Calculated properties

Compound, Symmetry, Case, Functional, Result
Au2BrI, P-42_1m, under 2 GPa, DFT (LDA), lowest ω_opt(Γ) (< 0 if imaginary) 21.72 1/cm
SrIrCuZn, R3m, uniaxial strain ∥ [1-100]: -1.5%, DFT-r2SCAN, lowest ω_opt(Γ) (< 0 if imaginary) 62.74 1/cm
GaIn3P4, Pmn2_1, -, PET-OMAD-S (machine-learned potential), lowest ω_opt(Γ) (< 0 if imaginary) 50.66 1/cm
Ca2GeAl, Cmcm, -, DFT-PBEsol, lowest ω_opt(Γ) (< 0 if imaginary) 107.7 1/cm; total EPC strength λ 0.537; mean free path l_e of conduction electrons at 300 K 4.604 nm